Q: What does the study of a defect (r2SCAN, along one configuration coordinate) give for a zinc-on-indium substitution in In4GeS4 [Pa-3, No. 205]?
A: The full width at half maximum of the defect emission at 300 K is 0.45 eV and the defect electron-phonon coupling strength (Huang-Rhys S) is 34.5.

Task: estimate the r2SCAN+rVV10, against HSE06's band edges result for a sodium-on-zinc substitution in Mg4ZnSe5 [R3m, No. 160].
Answer: acceptor ionization energy ΔEA from the valence band edge 0.97 eV and depth of the deepest CTL from the closest band edge 0.97 eV

Q: What does DFT (r2SCAN) give for Li10Zn4O9 [P4_2/nmc, No. 137]?
A: The elastic shear modulus is 62 GPa and the Young modulus is 156 GPa.

Q: What does the study of doping limits (r2SCAN+rVV10, against HSE06's band edges) give for tetradymite-type Bi2Te2Se [R-3m, No. 166]?
A: The CBM energy minus n-type Fermi-level pinning energy is -0.275 eV and the p-type pinning energy relative to the VBM is -0.16 eV.